Simulation summary

- cubic aluminium phosphide, (001) biaxial strain, ε∥ = +2.25%, ε⊥ = 0: PET-OMAD-S (machine-learned potential) total energy per atom referenced to zero strain 11.36 meV per atom, mean in-plane stress (negative in compression) 3.795 GPa
- 2H-Si0.5Ge0.5, (0001) in-plane biaxial strain of +1%: GFN1-xTB (tight binding) total energy per atom referenced to zero strain 2.307 meV per atom, mean in-plane stress (negative in compression) 1.564 GPa
- barium hafnium titanium oxide (Ba3HfTi2O9) (Amm2), uniaxial [001] strain of -1%: MACE-MPA-0 (machine-learned potential) total energy per atom referenced to zero strain 0.731 meV per atom, uniaxial tensile stress (negative in compression) -1.739 GPa
- Ga3PSb2 (Imm2), (010) biaxial strain, ε∥ = -3.6%, ε⊥ = 0: r²SCAN+rVV10 total energy per atom referenced to zero strain 36.16 meV per atom, mean in-plane stress (negative in compression) -6.675 GPa
- lithium hydroxide (R3m), uniaxial [0001] strain of -3%: PBEsol total energy per atom referenced to zero strain 2.547 meV per atom, uniaxial tensile stress (negative in compression) -3.138 GPa
- chromium tungsten nitride (CrWN2) (P-6m2), (0001) in-plane biaxial strain of -1%: PET-OMat-S (machine-learned potential) total energy per atom referenced to zero strain 3.488 meV per atom, mean in-plane stress (negative in compression) -5.878 GPa
- ordered Mg0.5Zn0.5O (P3m1), (0001) in-plane biaxial strain of -2.25%: rigid-ion Morse (force field) total energy per atom referenced to zero strain 6.455 meV per atom, mean in-plane stress (negative in compression) -4.076 GPa
- wurtzite beryllia, uniaxial [0001] strain of +3%: Tersoff (force field) total energy per atom referenced to zero strain 9.766 meV per atom, uniaxial tensile stress (negative in compression) 13.88 GPa
- intermetallic FeCo3 (Pmmm), uniaxial [010] strain of +1%: EAM (force field) total energy per atom referenced to zero strain 0.222 meV per atom, uniaxial tensile stress (negative in compression) 0.760 GPa
- Ga2In2Se3Te (P3m1), (0001) biaxial strain, ε∥ = -4.5%, ε⊥ = 0: PBE+D3(BJ) total energy per atom referenced to zero strain 37.61 meV per atom, mean in-plane stress (negative in compression) -5.126 GPa
- VAl3O6 (R3), +2% biaxial strain in the (0001) plane: PBE (remark: doubtful) total energy per atom referenced to zero strain 10.39 meV per atom
- A-site-ordered perovskite CCTO, (111) biaxial strain, ε∥ = +1.5%, ε⊥ = 0: PET-OMat-S (machine-learned potential) total energy per atom referenced to zero strain 6.547 meV per atom, mean in-plane stress (negative in compression) 6.497 GPa
- barium lead tin oxide (BaPbSn2O6) (P4/mmm), uniaxial [110] strain of +0.8%: PBEsol total energy per atom referenced to zero strain 0.577 meV per atom, uniaxial tensile stress (negative in compression) 1.788 GPa
- hafnium tin sulfide (HfSnS4) (Cmmm), (001) in-plane biaxial strain of -1.5%: MACE-MPA-0 (machine-learned potential) total energy per atom referenced to zero strain 3.199 meV per atom, mean in-plane stress (negative in compression) -1.494 GPa
- tin(IV) sulfide, freestanding sheet, uniaxial strain εxx = +1.6%, x ∥ shortest lattice vector: PBE total energy per atom referenced to zero strain 1.753 meV per atom, uniaxial stress (tension positive) 0.959 N/m
- Mo3S2Te6V (Pmm2), (010) in-plane biaxial strain of -1.5%: LDA total energy per atom referenced to zero strain 5.487 meV per atom, mean in-plane stress (negative in compression) -2.473 GPa
- ordered Ga0.25Al0.75As (Amm2), uniaxial [100] strain of +3%, laterally clamped: GFN1-xTB (tight binding) total energy per atom referenced to zero strain 6.313 meV per atom, uniaxial tensile stress (negative in compression) 2.912 GPa
- ordered Cd0.5Zn0.5O (P3m1), (0001) in-plane biaxial strain of -0.5%: PBEsol total energy per atom referenced to zero strain 0.366 meV per atom, mean in-plane stress (negative in compression) -0.683 GPa
- rhombohedral Bi (R-3m), -1.5% biaxial strain in the (0001) plane, other dimensions held: PET-OMat-S (machine-learned potential) total energy per atom referenced to zero strain 3.913 meV per atom, mean in-plane stress (negative in compression) -1.162 GPa
- ordered AlP0.4As0.6 (R3m), (0001) biaxial strain, ε∥ = +1%, ε⊥ = 0: GFN1-xTB (tight binding) total energy per atom referenced to zero strain 2.152 meV per atom, mean in-plane stress (negative in compression) 1.562 GPa
- intermetallic AgAl3 (C2/m), (001) in-plane biaxial strain of +1.6%: SevenNet-l3i5 (machine-learned potential) total energy per atom referenced to zero strain 1.353 meV per atom, mean in-plane stress (negative in compression) 0.793 GPa
- Mn2NiZnAl4 (Pmmm), -1.5% biaxial strain in the (001) plane: SevenNet-0 (machine-learned potential) total energy per atom referenced to zero strain 2.213 meV per atom, mean in-plane stress (negative in compression) -1.900 GPa
- strontium zirconium titanium oxide (Sr3ZrTi2O9) (P4/mmm), (110) in-plane biaxial strain of -1%: r²SCAN total energy per atom referenced to zero strain 3.171 meV per atom, mean in-plane stress (negative in compression) -3.753 GPa
- titanium aluminum carbide (TiAl3C3) (P63/mmc), (0001) in-plane biaxial strain of +2%: MACE-MPA-0 (machine-learned potential) total energy per atom referenced to zero strain 12.39 meV per atom, mean in-plane stress (negative in compression) 8.533 GPa
- boron subphosphide (R-3m), uniaxial [0001] strain of +1%, laterally clamped: PBE total energy per atom referenced to zero strain 1.052 meV per atom, uniaxial tensile stress (negative in compression) 3.974 GPa
- 10H-ZnS (P63mc), -0.8% biaxial strain in the (0001) plane: Stillinger-Weber (force field) total energy per atom referenced to zero strain 0.873 meV per atom, mean in-plane stress (negative in compression) -0.929 GPa
- CdMgSSe (Pmm2), (001) in-plane biaxial strain of -2%: PBEsol total energy per atom referenced to zero strain 2.967 meV per atom, mean in-plane stress (negative in compression) -0.958 GPa
- ordered Ba0.5Sr0.5F2 (P4/mmm), (100) biaxial strain, ε∥ = +2%, ε⊥ = 0: PBE total energy per atom referenced to zero strain 6.047 meV per atom, mean in-plane stress (negative in compression) 2.470 GPa
- zinc silicate (I-42d), (001) in-plane biaxial strain of -2%: PBE total energy per atom referenced to zero strain 4.155 meV per atom, mean in-plane stress (negative in compression) -2.558 GPa
- T′-phase neodymium cuprate, (001) in-plane biaxial strain of -3%: r²SCAN (remark: doubtful: it includes the strain energy of another functional's geometry) total energy per atom referenced to zero strain 18.83 meV per atom
- zirconium tin selenide (ZrSnSe4), freestanding sheet, both in-plane lattice constants changed by -0.8%: PET-OMAD-S (machine-learned potential) total energy per atom referenced to zero strain 1.149 meV per atom, mean in-plane stress (σxx + σyy)/2 (negative in compression) -0.562 N/m
- niobium tungsten silicide (NbWSi4) (C2/m), uniaxial [010] strain of -0.75%: PET-OMAD-S (machine-learned potential) total energy per atom referenced to zero strain 0.589 meV per atom, uniaxial tensile stress (negative in compression) -1.856 GPa